Calculated properties

C10H24N2NiO6 (C2, monoclinic) by r2SCAN+rVV10 => μ_0M_s 0.064 T
CuGa2Cl8 (P21/c) by r2SCAN+U+rVV10 => μ_0M_s 0.042 T